DFT results

Compound, Space group, Functional, Exfoliation energy [meV/Å²], Exfoliation energy without the dispersion term [meV/Å²]
Te6S3O20, Pm, r2SCAN+D4, 39.2, 26.9